DFT results

tetragonal Al11S16 (P-4m2)
functional: r2SCAN meta-GGA
absorption of a small sphere in water (400 to 700 nm): 0.84 μm²/μm³
absorption of a small sphere in water (700 to 1350 nm): 4.3 μm²/μm³

hexagonal Zr5CuPb3 (P63/mcm)
functional: r2SCAN meta-GGA
absorption of a small sphere in water (400 to 700 nm): 13 μm²/μm³
absorption of a small sphere in water (700 to 1350 nm): 5.8 μm²/μm³

monoclinic Rb5UO5 (C2/m)
functional: r2SCAN+U
absorption of a small sphere in water (400 to 700 nm): 3.1 μm²/μm³
absorption of a small sphere in water (700 to 1350 nm): 4.5 μm²/μm³

orthorhombic Ru5CuGa6 (Immm)
functional: r2SCAN meta-GGA
absorption of a small sphere in water (400 to 700 nm): 16 μm²/μm³
absorption of a small sphere in water (700 to 1350 nm): 7.2 μm²/μm³

tetragonal TaCu5Zn4 (P4/mmm)
functional: r2SCAN meta-GGA
absorption of a small sphere in water (400 to 700 nm): 24 μm²/μm³
absorption of a small sphere in water (700 to 1350 nm): 1.7 μm²/μm³

NiCuZnGa (F-43m)
functional: r2SCAN meta-GGA
absorption of a small sphere in water (400 to 700 nm): 20 μm²/μm³
absorption of a small sphere in water (700 to 1350 nm): 5.1 μm²/μm³

cubic Ho3Ni6Al2 (Im-3m)
functional: r2SCAN meta-GGA
absorption of a small sphere in water (400 to 700 nm): 18 μm²/μm³
absorption of a small sphere in water (700 to 1350 nm): 4.7 μm²/μm³

trigonal Sr3Mg2In (P-3m1)
functional: r2SCAN meta-GGA
absorption of a small sphere in water (400 to 700 nm): 31 μm²/μm³
absorption of a small sphere in water (700 to 1350 nm): 8.3 μm²/μm³

tetragonal CeCoIn5 (P4/mmm)
functional: r2SCAN meta-GGA
absorption of a small sphere in water (400 to 700 nm): 13 μm²/μm³
absorption of a small sphere in water (700 to 1350 nm): 4.0 μm²/μm³

cubic YPd4Au3O12 (Im-3)
functional: r2SCAN meta-GGA
absorption of a small sphere in water (400 to 700 nm): 17 μm²/μm³
absorption of a small sphere in water (700 to 1350 nm): 13 μm²/μm³

orthorhombic TaMnIrPt (Pmmm)
functional: r2SCAN meta-GGA
absorption of a small sphere in water (400 to 700 nm): 7.8 μm²/μm³
absorption of a small sphere in water (700 to 1350 nm): 4.3 μm²/μm³

tetragonal Ca2Ir3GaGe4 (P-4m2)
functional: r2SCAN meta-GGA
absorption of a small sphere in water (400 to 700 nm): 23 μm²/μm³
absorption of a small sphere in water (700 to 1350 nm): 5.2 μm²/μm³

tetragonal YW2Si2C (P4/mmm)
functional: r2SCAN meta-GGA
absorption of a small sphere in water (400 to 700 nm): 14 μm²/μm³
absorption of a small sphere in water (700 to 1350 nm): 5.6 μm²/μm³

orthorhombic Pd2Tl (Pnma)
functional: r2SCAN meta-GGA
absorption of a small sphere in water (400 to 700 nm): 21 μm²/μm³
absorption of a small sphere in water (700 to 1350 nm): 4.3 μm²/μm³

orthorhombic LaPtCuAl5 (Imm2)
functional: r2SCAN meta-GGA
absorption of a small sphere in water (400 to 700 nm): 12 μm²/μm³
absorption of a small sphere in water (700 to 1350 nm): 4.7 μm²/μm³

CsHgCl2 (I4/mmm)
functional: r2SCAN+rVV10
absorption of a small sphere in water (400 to 700 nm): 14 μm²/μm³
absorption of a small sphere in water (700 to 1350 nm): 3.7 μm²/μm³

Ti2RhAu (P4/mmm)
functional: r2SCAN meta-GGA
absorption of a small sphere in water (400 to 700 nm): 15 μm²/μm³
absorption of a small sphere in water (700 to 1350 nm): 4.7 μm²/μm³

tetragonal CaLa2Si2 (P4/mbm)
functional: r2SCAN meta-GGA
absorption of a small sphere in water (400 to 700 nm): 16 μm²/μm³
absorption of a small sphere in water (700 to 1350 nm): 3.5 μm²/μm³

tetragonal La2ScRh4Sn3 (P-4m2)
functional: r2SCAN meta-GGA
absorption of a small sphere in water (400 to 700 nm): 15 μm²/μm³
absorption of a small sphere in water (700 to 1350 nm): 6.8 μm²/μm³

hexagonal LuMn6Ge6 (P6/mmm)
functional: r2SCAN meta-GGA
absorption of a small sphere in water (400 to 700 nm): 12 μm²/μm³
absorption of a small sphere in water (700 to 1350 nm): 4.0 μm²/μm³

orthorhombic Ti5H6 (Immm)
functional: r2SCAN meta-GGA
absorption of a small sphere in water (400 to 700 nm): 15 μm²/μm³
absorption of a small sphere in water (700 to 1350 nm): 6.0 μm²/μm³

tetragonal Ti2MoCo (P4/mmm)
functional: r2SCAN meta-GGA
absorption of a small sphere in water (400 to 700 nm): 9.8 μm²/μm³
absorption of a small sphere in water (700 to 1350 nm): 4.7 μm²/μm³

tetragonal Ca2FeO4 (I4/mmm)
functional: r2SCAN+U
absorption of a small sphere in water (400 to 700 nm): 7.4 μm²/μm³
absorption of a small sphere in water (700 to 1350 nm): 18 μm²/μm³

tetragonal Y4AsTe3 (I4/mmm)
functional: r2SCAN+rVV10
absorption of a small sphere in water (400 to 700 nm): 14 μm²/μm³
absorption of a small sphere in water (700 to 1350 nm): 24 μm²/μm³

tetragonal V6Ga2C (I4/mmm)
functional: r2SCAN meta-GGA
absorption of a small sphere in water (400 to 700 nm): 11 μm²/μm³
absorption of a small sphere in water (700 to 1350 nm): 3.8 μm²/μm³

cubic Ho4Ir7Ge6 (Im-3m)
functional: r2SCAN meta-GGA
absorption of a small sphere in water (400 to 700 nm): 7.9 μm²/μm³
absorption of a small sphere in water (700 to 1350 nm): 2.9 μm²/μm³

orthorhombic CaIrZnAl (Cmc21)
functional: r2SCAN meta-GGA
absorption of a small sphere in water (400 to 700 nm): 20 μm²/μm³
absorption of a small sphere in water (700 to 1350 nm): 6.3 μm²/μm³

rhombohedral Sc4PtZnGa2 (R-3m)
functional: r2SCAN meta-GGA
absorption of a small sphere in water (400 to 700 nm): 16 μm²/μm³
absorption of a small sphere in water (700 to 1350 nm): 6.6 μm²/μm³

monoclinic Ca3Zn7Ga4 (C2/m)
functional: r2SCAN meta-GGA
absorption of a small sphere in water (400 to 700 nm): 14 μm²/μm³
absorption of a small sphere in water (700 to 1350 nm): 3.7 μm²/μm³

hexagonal Sc3CuGa5 (P-62m)
functional: r2SCAN meta-GGA
absorption of a small sphere in water (400 to 700 nm): 12 μm²/μm³
absorption of a small sphere in water (700 to 1350 nm): 4.3 μm²/μm³

orthorhombic ordered Sr0.5Ca0.5Ga (Cmcm)
functional: r2SCAN meta-GGA
absorption of a small sphere in water (400 to 700 nm): 27 μm²/μm³
absorption of a small sphere in water (700 to 1350 nm): 7.4 μm²/μm³

orthorhombic La4IrSe3 (Cmmm)
functional: r2SCAN+rVV10
absorption of a small sphere in water (400 to 700 nm): 9.1 μm²/μm³
absorption of a small sphere in water (700 to 1350 nm): 12 μm²/μm³